boron at the Σ5 (210)[001] symmetric tilt grain boundary in fcc iridium (A = 0.83 nm² per solute) was studied in PBEsol (remark: the same calculation in r2SCAN missed its lab check), where its segregation energy from an interstitial site in bulk Ir (negative if bound) (most stable site) equals -1.90 eV.
B at the coincidence interface of Ir(111) with Ti-terminated TiN(111) (most stable interstitial site, one solute atom per 1.02 nm², matched at 16:13 surface cells, rotated by 13.9°, TiN strained by 0.8% and 0.8%) was studied in r2SCAN (remark: not checked against measurements; an idealized interface, with no sites tried inside the TiN), where its segregation energy from an interstitial site in bulk Ir (negative if bound) equals -0.84 eV.